DFT results

HSE06 + SOC gives CuAlGeTe4 [I-4] a Seebeck coefficient at zero doping and 300 K with 1/τ(E) ∝ DOS(E) of 263 uV/K, a Seebeck coefficient at zero doping and 600 K with 1/τ(E) ∝ DOS(E) of -60 uV/K and a Seebeck coefficient at zero doping and 900 K with 1/τ(E) ∝ DOS(E) of -106 uV/K.
r2SCAN gives BaSrMgAsP [Cmc21] a Kurtz–Perry effective second-harmonic generation coefficient d_KP of 8.86 pm/V, a maximum SHG coefficient d for parallel pump and harmonic polarizations of 20.5 pm/V and a Miller δ of 0.032 pm/V.